r2SCAN+D3(BJ) predicts that C₁₈H₁₄N₂O₂Se₂ (space group #14) (remark: doubtful: two programs disagree under rVV10) has a lattice parameter along the a axis of 3.972 Å.